At the DFT (r2SCAN) level, Ba4PtGa4 in P42/nmc shows an energy of formation of -0.6 eV/atom. At the DFT (r2SCAN) level, Hf2MoPt in Fm-3m shows an energy of formation of -0.7 eV/atom. At the r2SCAN+rVV10 level, C3H2N6O2 in P212121 shows an energy of formation of 0.2 eV/atom. At the r2SCAN+rVV10 level, C12H32Br2NiO4S6 in P-1 shows an energy of formation of -0.4 eV/atom. At the r2SCAN+U level, CaMgMnF6 in P-31c shows an energy of formation of -3.6 eV/atom. At the DFT (r2SCAN) level, Y3Ir2Ge4 in C2/m shows an energy of formation of -0.9 eV/atom. At the DFT (r2SCAN) level, Hf4MnGa3 in Pmm2 shows an energy of formation of -0.4 eV/atom. At the DFT (r2SCAN) level, Zr2GaP in P21/m shows an energy of formation of -1.0 eV/atom. At the DFT (r2SCAN) level, K2La(NO3)5·2H2O in Fdd2 shows an energy of formation of -1.1 eV/atom. At the DFT (r2SCAN) level, VPd8 in I4/mmm shows an energy of formation of -0.2 eV/atom. According to r2SCAN+rVV10, YAgSe2 in R-3m has an energy of formation of -1.3 eV/atom. At the DFT (r2SCAN) level, La3RhIrPdSn3 in P-6 shows an energy of formation of -1.0 eV/atom. According to r2SCAN+rVV10, C11H14N3O5P in P-1 has an energy of formation of -0.3 eV/atom. According to DFT (r2SCAN), LiPb2IrO6 in R3 has an energy of formation of -1.2 eV/atom. According to r2SCAN+rVV10, Tl2PrNdS4 in P2/m has an energy of formation of -1.7 eV/atom. According to DFT (r2SCAN), SrCeS3 in Pnma has an energy of formation of -2.2 eV/atom.